Q: What does DFT (r2SCAN) give for an Os_{Ga} center in zinc-blende gallium monoarsenide (charge +1, atom: Ga with 4 As at 2.44 to 2.50 Å, 4.0 Å from the defect)?
A: The Bader charge of Ga (ground state) is 0.65 e and the change in the Bader charge of Ga (from the perfect crystal) is -0.02 e.

Task: estimate the DFT (r2SCAN) result for S on O's site next to interstitial Ga in β-Ga2O3 (C2/m) (charge +3, on the Ga site with 4 O at 1.84 to 1.87 Å and the O site with 3 Ga at 1.84 to 1.94 Å).
Answer: Bader charge of Ga (one atom 0.4 Å from the defect's centre) 1.95 e, Bader charge of O (one atom 1.5 Å from the defect's centre) -1.29 e, Bader charge of O (mean over 2 atoms 2.0 Å from the defect's centre) -1.32 e, Bader charge of O (mean over 2 atoms 2.1 Å from the defect's centre) -1.30 e, Bader charge of O (one atom 2.5 Å from the defect's centre) -1.31 e and Bader charge of Ga (one atom 2.6 Å from the defect's centre) 1.88 e